zinc-blende SiGe in F-43m, Ni at the Si position (Ni_{Si}), an ordered alloy, charge -2, spin 1, about C3v symmetry, nucleus: Ni with 4 Ge at 2.33 Å, part of the defect and with the most spin | DD-PBE0 on HSE06 geometries (remark: not checked against measurements) | eQV_zz/h for ⁶¹Ni -35.9 MHz